Calculated properties

matlockite-type barium fluoride iodide [P4/nmm, No. 129] | Boltzmann equation in r2SCAN | wave-like tunneling fraction of the lattice thermal conductivity at 300 K calculated with r2SCAN 6.32 % | max/min LTC anisotropy at 300 K (DFT-r2SCAN + BTE) 1.88 | lowest directional κL at 300 K (r2SCAN, phonon BTE) 1.03 W/(m·K) | mean fractional phonon linewidth ⟨Γ/ω⟩ at T = 300 K from r²SCAN 3.8 % | BTE-calculated mean phonon thermal conductivity κph at 300 K using the r²SCAN functional 1.63 W/(m·K)
BaYSi4N7 [P63mc] | Boltzmann equation in r2SCAN | wave-like tunneling fraction of the lattice thermal conductivity at 300 K calculated with r2SCAN 2.49 % | max/min LTC anisotropy at 300 K (DFT-r2SCAN + BTE) 1.17 | lowest directional κL at 300 K (r2SCAN, phonon BTE) 9.92 W/(m·K) | mean fractional phonon linewidth ⟨Γ/ω⟩ at T = 300 K from r²SCAN 0.7 % | BTE-calculated mean phonon thermal conductivity κph at 300 K using the r²SCAN functional 10.47 W/(m·K)
trirutile zinc antimonate | Boltzmann equation in r2SCAN | wave-like tunneling fraction of the lattice thermal conductivity at 300 K calculated with r2SCAN 1.86 % | max/min LTC anisotropy at 300 K (DFT-r2SCAN + BTE) 1.05 | lowest directional κL at 300 K (r2SCAN, phonon BTE) 19.05 W/(m·K) | mean fractional phonon linewidth ⟨Γ/ω⟩ at T = 300 K from r²SCAN 1.0 % | BTE-calculated mean phonon thermal conductivity κph at 300 K using the r²SCAN functional 19.38 W/(m·K)
Mg5 S1 Se4 [Immm, No. 71] | Boltzmann equation in r2SCAN | wave-like tunneling fraction of the lattice thermal conductivity at 300 K calculated with r2SCAN 6.33 % | max/min LTC anisotropy at 300 K (DFT-r2SCAN + BTE) 1.25 | lowest directional κL at 300 K (r2SCAN, phonon BTE) 5.16 W/(m·K) | mean fractional phonon linewidth ⟨Γ/ω⟩ at T = 300 K from r²SCAN 3.3 % | BTE-calculated mean phonon thermal conductivity κph at 300 K using the r²SCAN functional 5.74 W/(m·K)